Calculated properties

triclinic In₃Al₃P₅As in P1, neutral missing phosphorus atom (V_P) (site 4 of 5), simulation box of 24 atoms; hybrid DFT (HSE06); computed max. energy gap near EF: 0.772 eV; computed energy of the lowest unoccupied state relative to the highest occupied state: 0.000 eV